DFT results

| Formula | System | Theory | Remark | Energy of molecular adsorption, with negative values meaning bound [eV] |
|---|---|---|---|---|
| a-Si3N4 with 4.3 NH2/nm² and 4.3 NH/nm² | RuO4 adsorbed on a full inhibitor layer of butanal (bound by butanal → C4H8O*; 0.9 per nm²), 1.16 nm² surface unit cell | r2SCAN+rVV10 | not checked against measurements; one patch of a glass that a learned potential made; the slab has a lower form | -0.80 |
| amorphous SiO2 with Si-bound CH3 groups at an areal density of 4.1 nm⁻² | tricarbonyl(trimethylenemethane)ruthenium adsorbed, 1.45 nm² surface unit cell | r2SCAN+rVV10 | not checked against measurements; one patch of a glass that a learned potential made; the slab may have a lower form | -0.54 |
| bare Ru(0001) | (tert-butylimido)tris(dimethylamido)tantalum adsorbed on a full inhibitor layer of (dimethylamino)trimethylsilane (bound by SiMe3(NMe2) → SiC5H14N* + ½ H2; 1.9 per nm²), less one molecule per cell,, 1.57 nm² cell | r2SCAN+rVV10 | not checked against measurements | -2.40 |